Simulation summary

monoclinic I$_{4}$In$_{2}$Sr (C2/m) by r2SCAN → volume 44.4 Å^3/atom
La3Cu2 (I4/mmm) by MACE-MPA-0 (machine-learned potential) → volume 26.8 Å^3/atom
Nb2Pt (I4/mcm) by PBEsol → volume 17.3 Å^3/atom
monoclinic Ag$_{4}$Al$_{3}$ (Cm) by PET-MAD-S 1.6 (machine-learned potential) → volume 16.6 Å^3/atom